| Compound | Space group | Theory | Remark | ΔHf [eV/atom] | lab value |
|---|---|---|---|---|---|
| Al4CuPt | P4/mmm | GGA-PBEsol | - | -0.34 | - |
| Co2NiRuSi8 | Cm | r²SCAN | - | -0.38 | - |
| GaAl2B3P6 | P3m1 | GGA-PBEsol | - | -0.20 | - |
| MgTiInC | P-6m2 | r²SCAN | - | -0.38 | - |
| C2Os | Pmmn | r²SCAN | - | 0.96 | - |
| AlAs6Ga2In3 | P3m1 | r²SCAN | - | -0.41 | - |
| ordered PbS0.5Se0.5 | P4/nmm | PET-MAD-S 1.6 (machine-learned potential) | - | -0.69 | - |
| Mg2PbSe3 | P-3m1 | GGA-PBE | - | -0.98 | - |
| CoFe6 | C2/m | GGA-PBE | - | -0.01 | - |
| CdMg2Pb | F-43m | LAK | - | 0.13 | - |
| Ir4PdSi | P-6m2 | GGA-PBEsol | doubtful: it includes the strain energy of another functional's geometry | 0.09 | - |
| NbO9Ru2Sr3 | Cmmm | GGA-PBE | - | -2.22 | - |
| AlLuO3 | C2/m | MACE-MPA-0+D3(BJ) (machine-learned potential) | - | -3.46 | - |
| Ge2Ni2Pd4Si | Pm | PET-OMat-S (machine-learned potential) | - | -0.48 | - |
| CuInSe2 | C2/m | PET-MAD-S 1.6 (machine-learned potential) | doubtful | -0.38 | CuInSe2 (I-42d): formation enthalpy -200 kJ/mol |
| CuS2Zn | P-4m2 | GGA-PBEsol | - | -0.48 | - |